{"formula": "Zr5CoRu4", "sg": "P4/mmm", "xc": "r2SCAN", "nearest neighbours (Zr–Co) [Å]": 2.80, "nearest neighbours (Zr–Ru) [Å]": 2.81}
{"formula": "La21Cr8C12Sb7", "sg": "Fm-3m, No. 225", "xc": "r2SCAN", "nearest neighbours (Cr–C) [Å]": 1.96, "nearest neighbours (La–C) [Å]": 2.56, "nearest neighbours (La–Sb) [Å]": 3.39}